r²SCAN gives cubic intermetallic La$_5$Fe$_3$In$_2$ in I2$_1$3, no. 199 a magnetic moment of 0.0 μB/atom.

r²SCAN gives tetragonal intermetallic Y$_3$Rh$_2$Cu in P4/mmm, no. 123 an elastic constant (C11) of 136 GPa, an elastic constant (C12) of 91.1 GPa, an elastic constant (C13) of 70.3 GPa, an elastic constant (C33) of 149 GPa, an elastic constant (C44) of 35.7 GPa and an elastic constant (C66) of 33.5 GPa.

r²SCAN gives tetragonal intermetallic Mn$_3$RhPt$_{12}$ in P4/mmm, no. 123 a magnetic moment of 0.1 μB/atom.

HSE gives monoclinic palladium titanium selenide (PdTi$_2$Se$_4$) in C2/m, no. 12 a theoretical band gap of 0.0 eV.